Calculated properties

Compound & Space group & Method & Result \\
\hline
TaFeAs & Pnma & r²SCAN & Ta-5d N(E$_F$) per eV per Ta atom 0.62; Fe-3d N(E$_F$) per eV per Fe atom 0.88; As-4s N(E$_F$) per eV per As atom 0.008; As-4p N(E$_F$) per eV per As atom 0.046 \\
NpPbF$_6$ & Fm-3m, No. 225 & r²SCAN+U & energy above the convex hull 74 meV per atom; theoretical density 4.69 g/cc \\
Cd$_2$CuTl$_3$F$_9$ & C2/m, No. 12 & r²SCAN shifted to the HSE06 gap & direct absorption edge (α = 1 μm⁻¹) 4.24 eV; computed excess of the optical onset over the energy gap 0.12 eV; direct absorption edge (α = 10 μm⁻¹) 6.60 eV; α$_{dir}$(589 nm) 0.00 per μm; ideal solar conversion efficiency of a 0.5 micron thick PV cell without phonon-assisted absorption 0.0 % \\
GaZn$_3$Cu$_4$La$_2$ & P-4m2, No. 115 & r²SCAN & Drude plasma frequency 3.79 eV; r.m.s. Fermi speed 4.17 ×10⁵ m/s; ρλ 15.5 ×10⁻¹⁶ Ω m²; lowest Drude plasma frequency 3.09 eV; max. plasma freq. 4.10 eV; product of resistivity and electron mean free path along the most favourable axis 13.0 ×10⁻¹⁶ Ω m² \\
SnLaOS$_2$ & P4/nmm, No. 129 & r²SCAN & absorptive part of the interband relative permittivity at 0.5 eV 0.93; absorptive part of the interband relative permittivity at 0.75 eV 0.92; absorptive part of the interband relative permittivity at 1 eV 0.89; absorptive part of the interband relative permittivity at 1.25 eV 2.0; absorptive part of the interband relative permittivity at 1.5 eV 3.7; absorptive part of the interband relative permittivity at 2 eV 5.0 \\
Au$_3$Ba$_3$P$_2$ & Cmcm, No. 63 & r²SCAN+rVV10 & maximum ρλ over the transport axes 220 ×10⁻¹⁶ Ω m² \\
Be$_5$Ni$_6$B & Cmmm, No. 65 & r²SCAN & maximum ρλ over the transport axes 8.74 ×10⁻¹⁶ Ω m²; degree of spin polarization of the current 27 % \\
GaIrSr & C2/m, No. 12 & r²SCAN & absorptive part of the interband relative permittivity at 3 eV 11; absorptive part of the interband relative permittivity at 5 eV 5.3 \\
Pd$_4$YSr & F-43m, No. 216 & r²SCAN & yttrium 4d occupation number per atom 1.9; band center ε_4d − E$_F$ of occupied Y states -2.52 eV; palladium 4d occupation number per atom 9.4; band center ε_4d − E$_F$ of occupied Pd states -2.87 eV \\
SrP2O6 & P21/c & r²SCAN & EFG tensor eigenvalue V$_{zz}$ for Sr -5.60 ×10²¹ V/m²; EFG asymmetry (Sr) 0.84; Sr quadrupolar coupling magnitude 41.3 MHz; highest nuclear quadrupole resonance frequency of strontium 6.47 MHz \\
Ba2TbAg5S6 & C2/m & r²SCAN & d$_{NN}$(Ag–S) 2.39 Å; d$_{NN}$(Tb–S) 2.79 Å; d$_{NN}$(Ba–S) 3.16 Å \\
Zn$_2$VTi & P4/mmm, No. 123 & r²SCAN & CIE 1976 lightness 78; colour parameter a* -1; CIE 1976 b* coordinate 1; C* (CIELAB color) 1 \\